Calculated properties

DFT-r2SCAN run on nickel molybdenum aluminum boride (Ni3MoAl2B4) (Cm) finished: average distance between Ni and its 6 nearest neighbours = 2.180 angstrom, average distance between Mo and its 6 nearest neighbours = 2.266 angstrom
DFT-r2SCAN run on Ba4CoNi3Ga8 intermetallic (Cm) finished: average distance between Ni and its 6 nearest neighbours = 2.475 angstrom, average distance between Co and its 6 nearest neighbours = 2.455 angstrom
DFT-r2SCAN run on LaY2Fe2Ni7 (C2) finished: average distance between Ni and its 6 nearest neighbours = 2.515 angstrom, average distance between Fe and its 6 nearest neighbours = 2.467 angstrom